First-principles data

Within HISS, MgPt2In (100) (I4/mmm) (8.3 Å thick layer) (remark: doubtful) is found to have a density of states within about 0.2 eV of the Fermi level of 0.304 states/eV per atom. Within r2SCAN+D3(BJ)-ATM, the (100) surface of Ti3Ru4Al (I4/mmm) (10.7 Å film) is found to have a density of states within about 0.2 eV of the Fermi level of 0.548 states/eV per atom. Within HSE06+D3, a nanosheet of Sb6SeTe8 (C2/m) (2L) is found to have a mean distance to the nearest neighbour of 2.985 Å, a height between the outermost atoms of 17.59 Å and a mean spacing of the layers of 10.29 Å. Neutral V_Te (site 2 of 6) in Mg2Zn5STe6 (R3m) (42-atom host supercell, chemical potentials taken from the elemental phases) was studied in optPBE-vdW (remark: doubtful: it includes the strain energy of another functional's geometry), where its defect formation energy equals 2.8 eV. Fe8Ni2InGa3 (Pm) was studied in PBEsol, where its energy of formation equals -0.1 eV per atom. Fe4Pt4Ni (100) (I4/mmm) (16.1 Å thick layer) was studied in HSE06 (remark: doubtful: it includes the strain energy of another functional's geometry), where its surface energy equals 2.1 J/m². LaPt3Sb (I4mm) was studied in PET-OMat-S (machine-learned potential), where its energy of formation equals -0.8 eV per atom. P_N (site 1 of 4) in TiNbW4N6 (Pmm2) (site fraction 1/12) was studied in r2SCAN, where its lattice constant a equals 2.918 Å, its lattice constant b equals 8.640 Å, its lattice constant c equals 5.046 Å, its mean distance from the doped site to its 6 nearest neighbours equals 2.321 Å and its change in volume per atom equals 3.953 %.